Calculated properties

With r2SCAN+rVV10, we obtain for HCOOH adsorbed on Ir(111), with a quarter layer of O in fcc hollows (2×2) (coverage 0.98 per nm², intact) a minimum O-Ir distance between adsorbate O and surface Ir of 2.14 Å, a shortest O-H···O hydrogen bond length, from the adsorbate's H to the acceptor of 1.54 Å, a maximum adsorption-induced C–O bond length change of -0.054 Å, a maximum adsorption-induced O–H bond length change of 0.043 Å and a maximum adsorption-induced C–H bond length change of -0.004 Å.